Within transition-state theory on HSE06-D3(BJ)//r2SCAN+rVV10, the reaction O-WF5* + H2S → O-WF4(SH)* + HF (co-reactant's ligand exchange; following O-H* + WF6 → O-WF5* + HF; the grafted W is bonded to one O of the surface) on SiO2(101) (α-cristobalite, 4.9 single silanols/nm²) (1.63 nm² cell) (remark: r2SCAN+rVV10 missed its lab check on barriers; a higher saddle may lie on the way) is found to have a base-10 logarithm of the forward reaction rate (s⁻¹ per vacant site) for the gaseous reactant at 1 Torr and 100 °C of -9.3, a base-10 logarithm of the forward reaction rate (s⁻¹ per vacant site) for the gaseous reactant at 1 Torr and 200 °C of -7.4, a base-10 logarithm of the forward reaction rate (s⁻¹ per vacant site) for the gaseous reactant at 1 Torr and 300 °C of -6.2, a base-10 logarithm of the forward reaction rate (s⁻¹ per vacant site) for the gaseous reactant at 1 Torr and 400 °C of -5.3, a log10 k for the surface reaction of the adsorbed reactant (k in s⁻¹, 100 °C) of -4.7 and a log10 k for the surface reaction of the adsorbed reactant (k in s⁻¹, 200 °C) of -1.8.
The reaction Si-H* + SiH3(NSi2H6) → Si-NSi2H6* + SiH4 (ligand's swap with surface hydrogen) on H/Si(100)-(2×1) with one H at each end of every dimer (1.18 nm² cell) was studied in transition-state theory on HSE06-D3(BJ)//r2SCAN+rVV10 (remark: not checked against measurements), where its base-10 logarithm of the forward reaction rate (s⁻¹ per vacant site) for the gaseous reactant at 1 Torr and 100 °C equals -14.0, its base-10 logarithm of the forward reaction rate (s⁻¹ per vacant site) for the gaseous reactant at 1 Torr and 200 °C equals -11.3, its base-10 logarithm of the forward reaction rate (s⁻¹ per vacant site) for the gaseous reactant at 1 Torr and 300 °C equals -9.5, its base-10 logarithm of the forward reaction rate (s⁻¹ per vacant site) for the gaseous reactant at 1 Torr and 400 °C equals -8.2, its log10 k for the surface reaction of the adsorbed reactant (k in s⁻¹, 100 °C) equals -9.9 and its log10 k for the surface reaction of the adsorbed reactant (k in s⁻¹, 200 °C) equals -5.5.
The reaction SiHCl3(g) → SiCl3* + H* (dissociative adsorption) at the two atoms of one dimer (bare Si and bare Si) on 3C-SiC(001)-2×1 with the rest of the surface covered by H (1.52 nm² cell) was studied in transition-state theory on RPBE//r2SCAN+rVV10 (remark: r2SCAN+rVV10 missed its lab check on barriers), where its log₁₀ of the rate of crossing the barrier from the gas, per free site, in s⁻¹, at p = 1 Torr and T = 1100 °C equals -1.3, its log₁₀ of the rate of crossing the barrier from the gas, per free site, in s⁻¹, at p = 1 Torr and T = 1350 °C equals -0.7 and its log₁₀ of the rate of crossing the barrier from the gas, per free site, in s⁻¹, at p = 1 Torr and T = 1600 °C equals -0.3.
The etch step (*N)2(*NH)SiH + HCl(g) → (*N)2(*NH)SiCl + H2(g) (HCl replacing H) on β-Si3N4(0001) with 6.0 NH2 and 6.0 NH per nm² (1.50 nm² cell) was studied in transition-state theory on r2SCAN+rVV10 (remark: this method missed its lab check on barriers; a higher saddle may lie on the way), where its base-10 logarithm of the reaction rate in s⁻¹ per unoccupied site, starting from the gaseous reactant at 1 Torr and 250 °C equals -5.2 and its base-10 logarithm of the reaction rate in s⁻¹ per unoccupied site, starting from the gaseous reactant at 1 Torr and 600 °C equals -1.8.
The etch step CH3Cl(g) → CH3 (on 1 O) + Cl (on 1 Al), with the surface's O-Al and O-Al formed, and O-Al parted (CH3Cl breaking its C-Cl bond) on unterminated a-Al2O3 slab (1.11 nm² cell) was studied in transition-state theory on HSE06-D3(BJ)//r2SCAN+rVV10 (remark: not checked against measurements; one patch of a glass that a learned potential made), where its base-10 logarithm of the reaction rate in s⁻¹ per unoccupied site, starting from the gaseous reactant at 1 Torr and 250 °C equals -1.8, its base-10 logarithm of the reaction rate in s⁻¹ per unoccupied site, starting from the gaseous reactant at 1 Torr and 600 °C equals -0.1, its log₁₀ of the surface reaction rate constant k (s⁻¹) from the adsorbed state at 25 °C equals -7.0, its log₁₀ of the surface reaction rate constant k (s⁻¹) from the adsorbed state at 250 °C equals 1.4 and its log₁₀ of the surface reaction rate constant k (s⁻¹) from the adsorbed state at 600 °C equals 5.9.
The etch step Cl2(g) → Cl (on a further Si) + Cl (on the site's neighbour Si), with the surface's Si-Si parted, and Si-H formed (the first reaction of Cl2 near the Si-Si back bond of (*GeH)(*Si)2SiH) on H-covered Si0.5Ge0.5(100) surface (2×1, 1 H on each dimer atom) (near the site: one Si that starts bonded to Si at 2.35, Ge at 2.38, Ge at 2.40 and Ge at 2.41 Å, 1.22 nm² cell) was studied in transition-state theory on RPBE//r2SCAN+rVV10 (remark: r2SCAN+rVV10 missed its lab check on barriers; another bond may react more easily; one random arrangement of the alloy; the path was followed in a higher electronic state), where its base-10 logarithm of the reaction rate in s⁻¹ per unoccupied site, starting from the gaseous reactant at 1 Torr and 25 °C equals -3.5, its base-10 logarithm of the reaction rate in s⁻¹ per unoccupied site, starting from the gaseous reactant at 1 Torr and 250 °C equals -0.7 and its base-10 logarithm of the reaction rate in s⁻¹ per unoccupied site, starting from the gaseous reactant at 1 Torr and 600 °C equals 1.0.
The etch step (*Ge)2(*GeH)Ge• + C2F6(g) → (*Ge)2(*GeH)GeF + CF3(CF2)(g) (the dangling bond taking F from C2F6) on (2×1)-reconstructed Ge(100) surface with each dimer atom capped by a single H (1.28 nm² cell) was studied in transition-state theory on r2SCAN+rVV10 (remark: this method missed its lab check on barriers; semilocal DFT tends to lower or remove radicals' barriers), where its base-10 logarithm of the reaction rate in s⁻¹ per unoccupied site, starting from the gaseous reactant at 1 Torr and 25 °C equals -15.7, its base-10 logarithm of the reaction rate in s⁻¹ per unoccupied site, starting from the gaseous reactant at 1 Torr and 250 °C equals -7.8, its base-10 logarithm of the reaction rate in s⁻¹ per unoccupied site, starting from the gaseous reactant at 1 Torr and 600 °C equals -3.4, its log₁₀ of the surface reaction rate constant k (s⁻¹) from the adsorbed state at 25 °C equals -8.3, its log₁₀ of the surface reaction rate constant k (s⁻¹) from the adsorbed state at 250 °C equals 1.0 and its log₁₀ of the surface reaction rate constant k (s⁻¹) from the adsorbed state at 600 °C equals 6.0.
Within transition-state theory on HSE06-D3(BJ)//r2SCAN+rVV10, the etch step (*N)(*O)2Si(OH) + H2O(g) → (*N)(*O)Si(OH)2 + *OH (H2O breaking the Si-O back bond, with a neighbouring group of the surface as the proton's relay) on amorphous Si2N2O with 1.7 × 10¹⁴ NH2/cm², 3.4 × 10¹⁴ OH/cm² and 3.4 × 10¹⁴ NH/cm² (at the Si that starts bonded to O at 1.62, O at 1.63, O at 1.63 and N at 1.71 Å, whose 1.63 Å bond breaks, 1.18 nm² cell) (remark: r2SCAN+rVV10 missed its lab check on barriers; a lower path may exist; its edge-sharing tetrahedra may be unusually reactive; one patch of a glass that a learned potential made; one site of one small amorphous model; the surface is metastable, as it has a lower form) is found to have a base-10 logarithm of the reaction rate in s⁻¹ per unoccupied site, starting from the gaseous reactant at 1 Torr and 250 °C of -16.9, a base-10 logarithm of the reaction rate in s⁻¹ per unoccupied site, starting from the gaseous reactant at 1 Torr and 600 °C of -9.4, a log₁₀ of the surface reaction rate constant k (s⁻¹) from the adsorbed state at 25 °C of -34.1, a log₁₀ of the surface reaction rate constant k (s⁻¹) from the adsorbed state at 250 °C of -13.9 and a log₁₀ of the surface reaction rate constant k (s⁻¹) from the adsorbed state at 600 °C of -3.2.
Within transition-state theory on ωB97M-V//r2SCAN+rVV10, the ligand transfer F* + AlCl(CH3)2 → Cl* + AlF(CH3)2, which hands Cl to a top Zr atom (originally bonded to 6 F) on ZrF4(-111) in the β phase (1.80 nm² cell) (remark: r2SCAN+rVV10 missed its lab check on barriers; a barrierless path may exist; a higher saddle may lie on the way; a lower path may exist; the products lie above the transition state) is found to have a log10 of the rate per vacant site in s⁻¹ for barrier crossing from the gas phase, 1 Torr and 350 °C of 4.4, a log10 k (k in s⁻¹) at 150 °C, starting from the adsorbed state of 4.4, a log10 k (k in s⁻¹) at 250 °C, starting from the adsorbed state of 6.1 and a log10 k (k in s⁻¹) at 350 °C, starting from the adsorbed state of 7.3.
Within transition-state theory on HSE06-D3(BJ)//r2SCAN+rVV10, the ligand transfer Cl* + Ga(CH3)3 → CH3* + GaCl(CH3)2, which hands CH3 to a top Hf atom (originally bonded to 4 O and 3 Cl) on chlorinated (-111) facet of m-HfO2 carrying 9.2 Cl per square nanometre (1.31 nm² cell) (remark: r2SCAN+rVV10 missed its lab check on barriers; a lower path may exist; includes the strain of a crowded layer; the saddle may be that of another motion) is found to have a log10 of the rate per vacant site in s⁻¹ for barrier crossing from the gas phase, 1 Torr and 150 °C of -13.3, a log10 of the rate per vacant site in s⁻¹ for barrier crossing from the gas phase, 1 Torr and 250 °C of -11.1, a log10 of the rate per vacant site in s⁻¹ for barrier crossing from the gas phase, 1 Torr and 350 °C of -9.5, a log10 k (k in s⁻¹) at 150 °C, starting from the adsorbed state of -7.8, a log10 k (k in s⁻¹) at 250 °C, starting from the adsorbed state of -4.4 and a log10 k (k in s⁻¹) at 350 °C, starting from the adsorbed state of -2.0.